Crystal & Symmetry & Functional & Result \\
\hline
Cs₃PtP₂ & C2/c & r²SCAN+rVV10 & principal component of the electric field gradient at the phosphorus site -6.51 ×10²¹ V/m²; asymmetry parameter η of the P EFG tensor 0.46 \\
Cu2Sc2Ge4O13 & P21/m & r²SCAN+U & principal component of the electric field gradient at the copper site -13.7 ×10²¹ V/m²; asymmetry parameter η of the Cu EFG tensor 0.21; size of the Cu NMR quadrupolar coupling C_Q 72.8 MHz; max. NQR freq. (Cu) 36.7 MHz; principal component of the electric field gradient at the scandium site -3.06 ×10²¹ V/m²; asymmetry parameter η of the Sc EFG tensor 0.82 \\
K₂PtPaO₆ & Fm3̄m & r2SCAN & principal component of the electric field gradient at the potassium site 0.00 ×10²¹ V/m²; principal component of the electric field gradient at the platinum site 0.00 ×10²¹ V/m²; principal component of the electric field gradient at the protactinium site 0.00 ×10²¹ V/m²; principal component of the electric field gradient at the oxygen site 10.2 ×10²¹ V/m²; asymmetry parameter η of the O EFG tensor 0.00; size of the O NMR quadrupolar coupling C_Q 6.34 MHz \\
NdFe₄Al₈ & I4/mmm & r2SCAN & principal component of the electric field gradient at the iron site -2.54 ×10²¹ V/m²; asymmetry parameter η of the Fe EFG tensor 0.27 \\
ZnC₄N₄H₂S₆ & Pbcn & r²SCAN+rVV10 & principal component of the electric field gradient at the zinc site 0.46 ×10²¹ V/m²; asymmetry parameter η of the Zn EFG tensor 0.72; size of the Zn NMR quadrupolar coupling C_Q 1.36 MHz; max. NQR freq. (Zn) 0.377 MHz; principal component of the electric field gradient at the hydrogen site 3.02 ×10²¹ V/m²; asymmetry parameter η of the H EFG tensor 0.19 \\
Ba3H5I & Cmcm & r2SCAN & principal component of the electric field gradient at the iodine site -4.91 ×10²¹ V/m²; asymmetry parameter η of the I EFG tensor 0.78; size of the I NMR quadrupolar coupling C_Q 81.7 MHz; max. NQR freq. (I) 22.4 MHz \\
C₁₂H₈ClN₃OS & P1̄ & r²SCAN+rVV10 & principal component of the electric field gradient at the oxygen site 13.9 ×10²¹ V/m²; asymmetry parameter η of the O EFG tensor 0.09; size of the O NMR quadrupolar coupling C_Q 8.58 MHz; max. NQR freq. (O) 2.57 MHz; principal component of the electric field gradient at the sulfur site 21.9 ×10²¹ V/m²; asymmetry parameter η of the S EFG tensor 0.42 \\
YCoCuGe2 & I-4m2 & r2SCAN & principal component of the electric field gradient at the copper site -0.54 ×10²¹ V/m²; asymmetry parameter η of the Cu EFG tensor 0.00; size of the Cu NMR quadrupolar coupling C_Q 2.87 MHz; max. NQR freq. (Cu) 1.43 MHz; principal component of the electric field gradient at the germanium site 5.98 ×10²¹ V/m²; asymmetry parameter η of the Ge EFG tensor 0.33 \\
RbPu₂SbS₈ & Cm & r²SCAN+rVV10 & principal component of the electric field gradient at the rubidium site 2.46 ×10²¹ V/m²; asymmetry parameter η of the Rb EFG tensor 0.63; size of the Rb NMR quadrupolar coupling C_Q 7.94 MHz; max. NQR freq. (Rb) 4.23 MHz; principal component of the electric field gradient at the antimony site -21.4 ×10²¹ V/m²; asymmetry parameter η of the Sb EFG tensor 0.64 \\
Ge3BrCl5 & C2/m & r²SCAN+rVV10 & principal component of the electric field gradient at the bromine site -28.4 ×10²¹ V/m²; asymmetry parameter η of the Br EFG tensor 0.69; size of the Br NMR quadrupolar coupling C_Q 212 MHz; max. NQR freq. (Br) 114 MHz \\
Mg₂Pd₃Ga₂ & C2/m & r2SCAN & principal component of the electric field gradient at the magnesium site 0.43 ×10²¹ V/m²; asymmetry parameter η of the Mg EFG tensor 0.31; size of the Mg NMR quadrupolar coupling C_Q 2.07 MHz; max. NQR freq. (Mg) 0.611 MHz; principal component of the electric field gradient at the gallium site 5.22 ×10²¹ V/m²; asymmetry parameter η of the Ga EFG tensor 0.26 \\
NiRhTeO₆ & P4₂nm & r²SCAN+U & principal component of the electric field gradient at the tellurium site 3.39 ×10²¹ V/m²; asymmetry parameter η of the Te EFG tensor 0.26 \\